We ran HSE06 hybrid DFT on Ca2Pt2Ga [Immm] and found that its density of states N(E) averaged over approximately EF ± 0.2 eV is 0.329 states/eV per atom, its G_Hill is 38.38 GPa, its isotropic Young's modulus in the Voigt–Reuss–Hill (VRH) scheme is 99.71 GPa, its Voigt-Reuss-Hill Poisson ratio ν_VRH is 0.299, its speed of sound (longitudinal, polycrystalline) is 3.994 km s⁻¹ and its vt (polycrystal) is 2.138 km s⁻¹.
When spinel ZnGa2O4 [Fd-3m] (at 6 GPa) is calculated with PET-MAD-S 1.6 (machine-learned potential), the V/N is 10.0 Å³/atom.
We ran DFT-LDA on Na2CdGeS4 [I-42m] (remark: doubtful: it includes the strain energy of another functional's geometry) and found that its formation energy from the elements is -0.84 eV/atom.
We ran DFT (PBEsol) on ScRhNiLi [F-43m] (fixed ScRhNiZn cell) and found that its density of states N(E) averaged over approximately EF ± 0.2 eV is 0.355 states/eV per atom, its Fermi-surface average of vF is 6.460 10⁵ m/s and its largest on-site spin moment is 0.000 Bohr magnetons.
We ran TM on Hf2Sn2PtS10 [P-3m1] and found that its electron band mass is 0.62 m_e.
We ran BLYP on TiNbMoAl [P4mm] and found that its density of states N(E) averaged over approximately EF ± 0.4 eV is 0.629 states/eV per atom.
When LiYAuIn [F-43m] is calculated with DFT-LDA, the G_Hill is 50.76 GPa, the isotropic Young's modulus in the Voigt–Reuss–Hill (VRH) scheme is 128.9 GPa, the single-crystal elastic constant C11 is 133.8 GPa, the single-crystal elastic constant C12 is 72.95 GPa and the single-crystal elastic constant C44 is 71.53 GPa.
We ran MS2 on SrAgSeCl [P4/nmm] (remark: doubtful: it includes the strain energy of another functional's geometry) and found that its formation energy from the elements is -1.48 eV/atom.
When CaCu3 [R-3m] is calculated with r2SCAN meta-GGA, the V/N is 18.0 Å³/atom.
We ran DFT (PBEsol) on MgZrRuAu [P4mm] and found that its directionally averaged resistivity–mean free path product is 12.57 10⁻¹⁶ Ω m², its (ρλ)_ab is 16.11 10⁻¹⁶ Ω m², its ρλ product along [001] is 8.733 10⁻¹⁶ Ω m², its Voigt-Reuss-Hill Poisson ratio ν_VRH is 0.337, its speed of sound (longitudinal, polycrystalline) is 4.336 km s⁻¹ and its vt (polycrystal) is 2.149 km s⁻¹.
When CaRh3InGe [P-6m2] is calculated with PET-OMAD-S (machine-learned potential), the bulk elastic modulus is 127 GPa.
When HfZrTiTe6 [P3m1] is calculated with vdW-DF3-opt2, the formation energy from the elements is -0.82 eV/atom.
We ran DFT (PBEsol) on NbRuMo2 [P4/mmm] and found that its Debye characteristic temperature from elastic data is 404.0 K.
When MgSn2Te3 [P-3m1] is calculated with HSE06 hybrid DFT (remark: doubtful: it includes the strain energy of another functional's geometry), the formation energy from the elements is -0.48 eV/atom.
When Zr6CoIn2 [P-62m] is calculated with PBEsol+DMFT, the largest lasting magnetic moment of any d shell in the paramagnetic regime is 0.092 Bohr magnetons, the largest equal-time local magnetic moment of any d shell is 1.454 Bohr magnetons and the quasiparticle mass enhancement is 1.024.
When CsSnFBr2 [P21/m] is calculated with DFT (PBEsol), the G_Hill is 8.00 GPa, the isotropic Young's modulus in the Voigt–Reuss–Hill (VRH) scheme is 20.43 GPa, the Voigt-Reuss-Hill Poisson ratio ν_VRH is 0.278, the speed of sound (longitudinal, polycrystalline) is 2.349 km s⁻¹, the vt (polycrystal) is 1.303 km s⁻¹ and the Debye characteristic temperature from elastic data is 138.5 K.